1. Cu2SbTe2 (space group Pnma): DFT (r2SCAN) density ρ 6.23 g/cc, decomposition energy (negative if stable) 12 meV atom⁻¹, cohesive energy of the solid 3.05 eV atom⁻¹, total DOS at the Fermi energy 0.50 per eV per atom
2. CsNiGe2Te6 (space group P312): r²SCAN+rVV10 density ρ 5.14 g/cc, decomposition energy (negative if stable) 114 meV atom⁻¹, cohesive energy of the solid 3.13 eV atom⁻¹, total DOS at the Fermi energy 0.21 per eV per atom